(101) surface of α-cristobalite SiO2 with 4.9 Q³ silanols/nm², band of the symmetric Si-C stretch of CH3 bonded to Si (one mode per cell) at the reacting site after the step Hf-O-H* + SiMe3(NMe2) → Hf-O-SiMe3* + HNMe2 (earlier: HfCl4 binds at O-H and loses Cl as HCl, then H2O replaces the grafted group's Cl with OH, releasing HCl (three times)), 1.6 nm² surface cell; rev-vdW-DF2 (remark: such values missed their lab check in r2SCAN+rVV10; another conformer than in r2SCAN+rVV10; the product may have lower forms); ν̃_harm 617 cm⁻¹
amorphous InGaZnO4 with 6.9 OH per nm², band of the Si-O stretch of O bonded to Ga and Si (mixed with the Ga-O stretch of O bonded to Ga and Si; one mode per cell) at the reacting site before the step O-H* + O-SiH2(NHtBu)* → (O)2SiH2* + tBuNH2 (earlier: SiH2(NHtBu)2 binds at O-H and loses NHtBu as tBuNH2), 1.2 nm² cell; rev-vdW-DF2 (remark: such values missed their lab check in r2SCAN+rVV10; one small patch, and a learned potential made the glass); ν̃_harm 939 cm⁻¹
bare (110)-oriented Mo, band of the antisymmetric Mo-N stretch of NH2 bonded to two Mo (2 modes per cell) at the reacting site after the step N2H4 → NH2* + NH2* (N2H4 dissociates at its N-N bond), 1.1 nm² surface cell; r2SCAN+rVV10 (remark: such values missed their lab check in r2SCAN+rVV10; the product may have lower forms); intensity-weighted ⟨ν̃_harm⟩ 338 cm⁻¹; harmonic vibrational frequency upon H-to-D isotopic substitution 317 cm⁻¹
β-Si3N4(0001) covered with NH2 (6.0 nm⁻²) and NH (6.0 nm⁻²), band of the wag of CH2 bonded to C and Ru (the higher in wavenumber of 2 such; one mode per cell) at the reacting site after the step Ru(dmbd)(CO)3 → Ru(dmbd)(CO)2* + CO (dmbd = 2,3-dimethylbutadiene), 1.5 nm² surface cell; r2SCAN+rVV10 (remark: such values missed their lab check in r2SCAN+rVV10; the product may have lower forms); ν̃_harm 984 cm⁻¹; harmonic vibrational frequency upon H-to-D isotopic substitution 761 cm⁻¹
HfO2 (Pca21), C on O's site next to Sr on Hf's site, charge -2, at a 4-fold site of O, C1 symmetry, local vibrational mode: the only one, an asymmetric Hf-C-Hf stretch; r2SCAN (remark: its lab check passed, but had no case like this); ν_harm 896 cm⁻¹; harmonic frequency with ¹³C substituted for ¹²C at the defect C atom 865 cm⁻¹
bare Ir(111), band of the skeletal bend at N bonded to two C and two Ir (mixed with the skeletal bend at Ir bonded to 9 Ir and N; antisymmetric Ir-N stretch of N bonded to two C and two Ir; the 2nd highest in wavenumber of 3 such; one mode per cell) at the reacting site after the step Ti(NMe2)4 → Ti(NMe2)3* + NMe2*, 1.0 nm² cell; PBEsol (remark: such values missed their lab check in r2SCAN+rVV10; the product may have lower forms); ν̃_harm 417 cm⁻¹
zinc-blende GaAs (F-43m), Mg on Ga's site next to N on As's site, charge -1, C3v symmetry, local vibrational mode: the 3rd highest of 3; HSE06 at r2SCAN's lattice; harmonic frequency calculated in the 64-atom host supercell with one k-point 312 cm⁻¹
GaN(0001), with OH on three in four of the top Ga atoms and H2O on the rest, band of the O-H stretch of OH bonded to Ga (2 modes per cell), 1.0 nm² cell; rev-vdW-DF2 (remark: the slab has an unscreened polarization field); intensity-weighted ⟨ν̃_harm⟩ 3619 cm⁻¹